Simulation summary

Crystal & Symmetry & Case & Method & Remark & Result \\
\hline
triclinic YBrClI & P$\bar{1}$ & uniaxial strain ε = -1% along [010] & r2SCAN+D3(BJ) & - & average volume per atom 30 Å³/atom \\
monoclinic BiTeS & C2/m & under biaxial strain of +2% in the (001) plane, other dimensions fixed & DFT (PBEsol) & - & strain energy per atom 4.962 meV/atom; mean in-plane stress σ$_{∥}$ (positive = tensile) 1.303 GPa \\
PtF2 & P42/mnm & - & PET-OMat-S (machine-learned potential) & doubtful: it relaxed to a cell whose proportions differ from the given one's by over 8% & average volume per atom 15 Å³/atom \\
hexagonal HgScAu & P$\bar{6}$2m & - & DFT (PBEsol) & - & N(E) within ~0.2 eV of E$_{F}$ 0.655 states/eV per atom \\
orthorhombic SrPd$_{5}$Ge$_{2}$ & Immm & (001)-plane biaxial strain: +2.4% & PET-OMat-S (machine-learned potential) & - & average volume per atom 19 Å³/atom \\
FePt6Pd & P4/mmm & - & MACE-MPA-0 (machine-learned potential) & - & C$_{44}$ 95.78 GPa; Poisson's ratio (Voigt–Reuss–Hill average) 0.356; polycrystalline longitudinal elastic wave velocity v$_{l}$ 4.322 km/s; transverse elastic wave velocity in the polycrystal 2.042 km/s; elastic Debye temperature θ$_{D}$ 276.1 K \\
rhombohedral GaSb$_{2}$Se & R3m & under +1.8% shear between [0001] and [11$\bar{2}$0] & HSE06+D3(BJ) & - & N(E) within ~0.2 eV of E$_{F}$ 0.315 states/eV per atom; average v$_{F}$ 6.415 10⁵ m/s \\
tetragonal ZnSc$_{2}$GeN$_{4}$ & I$\bar{4}$2m & lattice fixed to that of ZnGa$_{2}$GeN$_{4}$ & M11 & - & theoretical VBM–CBM gap 8.9 eV \\
PtCu3Al4 & Im-3m & - & PBEsol+SOC & - & N(E) within ~0.2 eV of E$_{F}$ 0.214 states/eV per atom \\
SiO2 & P21/c & -2.25% biaxial strain in the (100) plane & rev-vdW-DF2 & - & direction-averaged hole mass m$_{h}$ (harmonic mean) 2.746 m_0 \\
triclinic Ag$_{2}$CdCu$_{3}$Ga$_{2}$S$_{8}$ & P1 & under an applied pressure of 8 GPa & DFT (PBEsol) & - & N(E) within ~0.4 eV of E$_{F}$ 0.493 states/eV per atom \\
cubic SiC$_{2}$N$_{4}$ & Pn$\bar{3}$m & - & WC & doubtful & average electron effective mass 1.29 m_0 \\
triclinic Cd$_{4}$Hf$_{3}$SnO$_{12}$ & P$\bar{1}$ & uniaxial strain ε = +1.5% along [001] & BEEF-vdW & - & theoretical lowest direct band-gap energy E$_{dir}$ 2.273 eV \\
Ti3WSe3Te5 & P3m1 & - & DFT-LDA & - & N(E) within ~0.4 eV of E$_{F}$ 0.552 states/eV per atom \\
LuSeCl & Pmmn & - & MS2 & doubtful: it includes the strain energy of another functional's geometry & ΔH$_{f}$ -2.1 eV atom⁻¹ \\
orthorhombic Ba$_{2}$AgAuIn & Pmmm & - & r2SCAN meta-GGA & - & N(E) within ~0.4 eV of E$_{F}$ 0.578 states/eV per atom \\